Li on Zn's site in HgZnSe2 (I-42d) (in the growth that favours it most) was studied in r2SCAN+rVV10 with HSE06 band edges, where its formation energy for E_F in the middle of the band gap equals 0.32 eV.
Within r2SCAN with HSE06 band edges, Li_Cd in K2CdO2 (Pbcn, orthorhombic) is found to have an acceptor ionization energy (−1/0) of 1.61 eV and an E_c − ε(−1/0) of 1.12 eV.